{"compound": "rutile cell of 8 TiO2 formula units with 2 Ti replaced with La and 1 O atom removed", "system": "lowest-energy ordering identified, epitaxial (110) film strained biaxially by +2%, P1, parent rutile axes with a ≤ b, single-domain state at T = 0 K, strain held fixed", "method": "r2SCAN+rVV10 with PBEsol's Born charges and ε∞", "remark": "this method missed its lab check; the rutile cell is partly reconstructed; for one orientation of the dopants; undoped rutile TiO2 comes out much too soft", "mean static permittivity": 29.0, "static permittivity normal to the film": 14.0, "static permittivity along a": 30.1, "static permittivity along b": 30.7, "static permittivity along c": 26.1}
{"compound": "t-Hf0.5Zr0.5O2:Mg (P42/nmc) with 6.25% Mg on the cation sublattice and 3.12% charge-compensating V_O on the O sublattice", "system": "stress-free, Hf15Zr15Mg2O62 SQS supercell, one configuration", "method": "HSE06 hybrid DFT", "remark": "the same calculation in r2SCAN+rVV10 missed its lab check; the tetragonal cell is distorted, and is tetragonal only on average", "mean static permittivity (at fixed strain)": 30.0, "lowest principal static permittivity (at fixed strain)": 20.0, "middle principal static permittivity (at fixed strain)": 30.5, "highest principal static permittivity (at fixed strain)": 39.5}